First-principles data

Within DD-PBE0 on HSE06 geometries, a Ge-on-Zr substitution adjacent to a N-on-O substitution in monoclinic zirconium dioxide (charge 0, spin 1/2, on the O site with 3 Zr at a mean 2.09 Å, about C1 symmetry, nucleus: O with 3 Zr at 2.03 to 2.17 Å, 3.01 Å from the atom with the most spin) (remark: this charge is never the stable one) is found to have an isotropic ¹⁷O hyperfine coupling a of -4.19 MHz, an axial ¹⁷O hyperfine coupling b (A∥ = a + 2b) of -3.16 MHz, a quadrupole coupling eQVzz/h of ¹⁷O of -0.67 MHz and a net spin on the atom (in its Voronoi cell) of 0.019 electrons. Within DD-PBE0 on HSE06 geometries, an Al-on-Hf substitution adjacent to a Si-on-Hf substitution in m-hafnia (charge 0, spin 1/2, about C1 symmetry, nucleus: O with 4 Hf at 2.14 to 2.32 Å, 2.49 Å from the atom with the most spin) (remark: a lower, rearranged state exists) is found to have an isotropic ¹⁷O hyperfine coupling a of -14.0 MHz, an axial ¹⁷O hyperfine coupling b (A∥ = a + 2b) of -7.17 MHz, a quadrupole coupling eQVzz/h of ¹⁷O of -0.80 MHz and a net spin on the atom (in its Voronoi cell) of 0.040 electrons. A Hf-on-Al substitution adjacent to a N-on-O substitution in theta-aluminum oxide (C2/m) (charge -1, spin 1/2, on the Al site with 6 O at a mean 1.93 Å and the O site with 4 Al at a mean 1.93 Å, about Cs symmetry, nucleus: O with 2 Al at 1.75 to 1.80 Å and 1 Hf at 2.04 Å, 2.04 Å from the atom with the most spin, mean of 2 alike) was studied in DD-PBE0 on HSE06 geometries, where its isotropic ¹⁷O hyperfine coupling a equals -35.5 MHz, its axial ¹⁷O hyperfine coupling b (A∥ = a + 2b) equals -8.28 MHz, its quadrupole coupling eQVzz/h of ¹⁷O equals -1.59 MHz and its net spin on the atom (in its Voronoi cell) equals 0.078 electrons. Vanadium (V, which isn't a vacancy) on Zn's site in wurtzite ZnO (P63mc) (charge +1, spin 1, about C3v symmetry, nucleus: O with 4 Zn at 1.97 to 2.01 Å, 3.15 Å from the atom with the most spin) was studied in hybrid DFT (HSE06), where its isotropic ¹⁷O hyperfine coupling a equals 0.02 MHz, its axial ¹⁷O hyperfine coupling b (A∥ = a + 2b) equals -0.31 MHz, its quadrupole coupling eQVzz/h of ¹⁷O equals 0.14 MHz, its field-gradient asymmetry η equals 0.00 and its net spin on the atom (in its Voronoi cell) equals 0.000 electrons.